Simulation summary

EuFe4P12 in Im-3 / r2SCAN / N(E) within ~0.4 eV of EF: 0.377 states/eV per atom / spin polarisation in the vicinity of the Fermi level: 62.98 % / maximum local spin moment: 6.334 μ_B
Bi2O2Se in I4/mmm, Ru at the Bi position (Ru(Bi)), Ru doping level: 10% / AM05 / net spin magnetisation per cell: 1 μ_B / maximum local spin moment: 0.690 μ_B
In5GaP6 in P3m1, neutral vacancy on the In sublattice (V(In)) (site 3 of 5), 36-atom supercell / r2SCAN / calculated gap between the highest occupied and lowest unoccupied levels: 0.000 eV
SrYAgSe3 in C2/m, neutral Se-on-Ag antisite (Se(Ag)), 36-atom supercell / PBEsol / calculated widest band gap in the vicinity of the Fermi level: 0.590 eV / calculated gap between the highest occupied and lowest unoccupied levels: 0.000 eV
Hg4Zn2Se3S3 in Cm / HSE06 / calculated bandgap: 0.4 eV
FePbO3 in R-3, sheet, 2 layers / r²SCAN+rVV10 / ionization potential: 4.0 eV
quadruple perovskite CaCu3Mn4O12 in Im-3 / PBEsol+DMFT / highest long-lived on-site d-electron moment in the paramagnetic (PM) phase: 2.938 μ_B / highest instantaneous on-site magnetic moment of the d electrons: 3.132 μ_B
beta-WB in Cmcm / PBEsol / E_f: -0.4 eV atom⁻¹ [experimental value: WB (α, tetragonal Bg α-MoB-type, I41/amd): formation enthalpy -63 kJ/mol (298 K)]